Calculations on the B–O complex (B_Ga–O_As) in ZB GaAs (charge -1, Cs symmetry, atom: the defect's O, with 1 B and 1 Ga as neighbours) with r²SCAN yield an angle at the oxygen atom between its bonds to B and Ga of 141 °.